DFT results

PET-OMAD-S (machine-learned potential) gives InAl₃Sc₂N₆ [No. 1] a bulk modulus B of 164 GPa.

SevenNet-0 (machine-learned potential) predicts that PbCoRhTi [No. 216] (remark: not the ground state) has a bulk modulus B of 160 GPa.